crystal	case	theory	remark	result
bond scission of adsorbed CHNH that gives CH* and NH* on the Al-terminated (100) surface of NiAl	-	optB88-vdW//rev-vdW-DF2	the same calculation in rev-vdW-DF2 missed its lab check	E_a from the adsorbed reactant 1.05 eV
Ir(CH2CHCH2)(CO)2* → Ir(CO)2* + CH2CHCH2* on Ir(100)	-	rev-vdW-DF2	this method missed its lab check	E_a from the adsorbed reactant 0.16 eV
reaction Ni(EtCp)2* → Ni(cyclo[C(CHCH3)CHCHCHCH])(EtCp)* + H* on Ni/Si-terminated NiSi(111) precovered with 2.6 N(CH3)2 per nm²	1.54 nm² cell	optB88-vdW//rev-vdW-DF2	the same calculation in rev-vdW-DF2 missed its lab check on clean surfaces' barriers	E_a from the adsorbed reactant 1.09 eV; coverage-induced shift of the transition-state energy from its clean-surface value, both relative to the gas phase 0.55 eV
the reaction MoF6* → MoF5* + F* on Si-terminated tetragonal MoSi2(112) precovered with 6.5 Cl per nm²	1.24 nm² cell	rev-vdW-DF2	this method missed its lab check on clean surfaces' barriers; the surface itself rearranges; the layer rearranges into a higher form than its reference, and a lower one may exist; may include a further rebuilding of the surface	E_a from the adsorbed reactant 0.20 eV
the reaction Si2Cl6* → SiCl2SiCl3* + Cl* on Si-terminated TaSi2(10-12) precovered with 2.6 N(CH3)2 per nm²	1.53 nm² cell	rev-vdW-DF2	this method missed its lab check on clean surfaces' barriers	E_a from the adsorbed reactant 1.10 eV; saddle-point energy with respect to the gaseous reactant 0.41 eV; coverage-induced shift of the transition-state energy from its clean-surface value, both relative to the gas phase 0.62 eV
cleavage of SiCH3* into CH3* and Si* on the Al/Cu-terminated (101) surface of θ-phase CuAl2	-	rev-vdW-DF2	this method missed its lab check	E_a from the adsorbed reactant 0.92 eV
SiH3N(CH3)2* → SiH2N(CH3)2* + H* over Si-terminated CoSi2(111) in the presence of 3.6 CO per nm²	1.12 nm² cell	r²SCAN+rVV10//rev-vdW-DF2	the same calculation in rev-vdW-DF2 missed its lab check on clean surfaces' barriers	E_a from the adsorbed reactant 0.51 eV
reaction Ru(Me-amd)2(CO)2* → Ru(Me-amd)(CO)2* + Me-amd* on Ru(10-15) precovered with 1.8 Me-amd per nm²	1.69 nm² cell, Me-amd: N,N'-dimethylacetamidinate	RPBE//rev-vdW-DF2	the barrier may be far too high, as the path may not begin at the reactant's lowest pose; the reactant is unbound in this method, so this means little; the top lies below the separated reactants or products	E_a from the adsorbed reactant -0.07 eV